Task: estimate the r2SCAN shifted to the HSE06 gap+SOC result for Sr$_3$Th$_3$UN$_8$ in R$\bar{3}$m.
Answer: n$_∞$ 2.47, electronic dielectric constant 6.12, refractive index at 589 nm 2.70, optical anisotropy Δn in the long-wavelength limit 0.246, birefringence value (Δn) at λ = 589 nm 0.362 and photon energy at which the direct absorption coefficient reaches 1 μm⁻¹ 2.30 eV

Task: estimate the r2SCAN+rVV10 shifted to the HSE06 gap result for CsSmMgCl6 in P312.
Answer: n$_∞$ 1.62, electronic dielectric constant 2.63, refractive index at 589 nm 1.64, optical anisotropy Δn in the long-wavelength limit 0.011, birefringence value (Δn) at λ = 589 nm 0.012 and V-number 43

Task: estimate the r2SCAN shifted to the HSE06 gap result for NaMgAl(SO4)3 in R3c.
Answer: n$_∞$ 1.55, electronic dielectric constant 2.40, refractive index at 589 nm 1.56, optical anisotropy Δn in the long-wavelength limit 0.012, birefringence value (Δn) at λ = 589 nm 0.012 and V-number 90

Task: estimate the r2SCAN shifted to the HSE06 gap result for Rb2LiAlH6 in P-3m1.
Answer: n$_∞$ 1.71, electronic dielectric constant 2.92, refractive index at 589 nm 1.75, optical anisotropy Δn in the long-wavelength limit 0.017, birefringence value (Δn) at λ = 589 nm 0.020 and V-number 27